First-principles data

Al(CH3CH(CH2)CH3)2(Me-amd)(ad) → Al(CH3CH(CH2)CH3)(Me-amd)(ad) + CH3CH(CH2)CH3(ad) (RuAl(110) slab, Al/Ru termination), Me-amd: N,N'-dimethylacetamidinate by harmonic transition-state theory on RPBE//rev-vdW-DF2 => lg(k_rev/s⁻¹) at 300 °C, site-normalised, unit coverages -1.7, log10 of the reactive sticking probability at 300 °C -16.8
a single Ti adatom at a B step (with a triangular microfacet) of Co(0001) by transition-state theory on r²SCAN+rVV10 with RPBE's prefactor (remark: this method missed its lab check on barriers; the search for paths was incomplete) => jump rate per path parallel to the step at its foot, 25 °C 6.7e+10 s⁻¹